## clean adatom-covered Si(111)-(2×2) surface, reaction SiH4(g) → SiH3* + H* (dissociative adsorption; SiH3 goes to the Si rest atom and H to the Si adatom) at an adatom and the nearest rest atom (bare Si and bare Si), cell cross-section 1.54 nm² parallel to the surface
r2SCAN+rVV10 results
zero-point correction to the activation barrier (from the adsorbed state): -0.06 eV
zero-point correction to the transition-state energy (relative to the separated reactants): -0.04 eV
zero-point correction to the adsorption energy before reaction: 0.02 eV
zero-point correction to the reaction energy (from the separated reactants to the product): 0.06 eV

## amorphous SiO2 with 1.4 free OH per nm², etch step (*O)3SiF + HF(g) + H2O(g) → (*O)2SiF2 + *OH + H2O(g) (HF breaking the Si-O back bond, with H2O as the proton's relay), at the Si that starts bonded to F at 1.58, O at 1.62, O at 1.64 and O at 1.66 Å, whose 1.66 Å bond breaks, 1.45 nm² cell
r2SCAN+rVV10 results
remark: a lower adsorbed state, with the proton already passed, may exist; one patch of a glass that a learned potential made; one site of one small amorphous model; the surface is metastable, as it has a lower form
zero-point correction to the activation barrier (from the adsorbed state): -0.03 eV
zero-point correction to the co-adsorption energy of both molecules before reaction: 0.20 eV